Calculated properties

Compound  Symmetry  Case  Theory  Remark  ω_max(Γ) [cm^-1]
CrCdAlF6  P312  -  HSE06  without LO-TO splitting  503
In2PAs  P3m1  on the lattice of In2PSb  PBEsol  without LO-TO splitting  279
TiHfCN  R3m  at 7.5 GPa  PBEsol  without LO-TO splitting  706
Ge2Si3C3  P3m1  +4.5% shear strain between [11-20] and [1-100]  PET-OMAD-S (machine-learned potential)  without LO-TO splitting  798
SiGe3  R3m  -1.5% biaxial strain in the (0001) plane  Tersoff (force field)  without LO-TO splitting  448
GaIn5P5As  P3m1  -  PBEsol  without LO-TO splitting  355
K2RbI3  P-3m1  -  vdW-DF2  without LO-TO splitting  126
Au2B2STe2Se  C2  -  PET-MAD-S 1.6 (machine-learned potential)  without LO-TO splitting  628
TaTiBa2O6  P4/mmm  -  PBEsol  without LO-TO splitting  628
Ga2MnBaGe  P4/mmm  -  MACE-MPA-0 (machine-learned potential)  without LO-TO splitting  273
MoSrF6  I4/m  -2% uniaxial strain along [110]  PBEsol  without LO-TO splitting  634
SiC2O4  C2/c  -  r²SCAN+rVV10  without LO-TO splitting  1731
TiSi3C4  R3m  -  PBEsol  without LO-TO splitting  856
In6CdZn2Y3  C2/m  +1% uniaxial strain along [010]  r2SCAN  without LO-TO splitting  187
MgPt2Al  I4/mmm  on the lattice of MgPt2In  MACE-MPA-0 (machine-learned potential)  without LO-TO splitting  253
SnCa2F8  C2/m  on the lattice of Sr2SnF8  r2SCAN  without LO-TO splitting  563